* In3GaSe3S (P3m1), Si substituting for Ga, 1 in 4: SevenNet-l3i5 (machine-learned potential) (remark: doubtful: it includes the strain energy of another functional's geometry) substitution energy E_sub 0.92 eV
* MgAu2TiGe2 (No. 160), Sb replacing Ge (10-fold site), 1 of 8 replaced: LDA (remark: doubtful: it includes the strain energy of another functional's geometry) substitution energy E_sub 0.52 eV
* L12 YPt3 (Pm-3m), Ni substituting for Pt, 1 in 24: SevenNet-0 (machine-learned potential) substitution energy E_sub 0.93 eV
* HfTaC2 (R-3m), Ti substituting for Hf, 1 in 7: LDA substitution energy E_sub 0.34 eV
* NbHf2S2Te4 (No. 156), Sb replacing S (next to 3 Hf), 1 of 8 replaced: LDA (remark: doubtful: it includes the strain energy of another functional's geometry) substitution energy E_sub 2.77 eV
* ordered ThNBr0.5Cl0.5 (No. 11), Te replacing Br, 1 of 4 replaced: r²SCAN substitution energy E_sub 2.96 eV
* ordered Si0.5Ge0.5 (No. 164), Bi replacing Ge (next to 4 Si), 1 of 16 replaced: GGA-PBEsol substitution energy E_sub 1.49 eV
* HfZr4C2N3 (No. 8), O replacing C (next to 2 Hf and 4 Zr), 1 of 6 replaced: GGA-PBE substitution energy E_sub -2.99 eV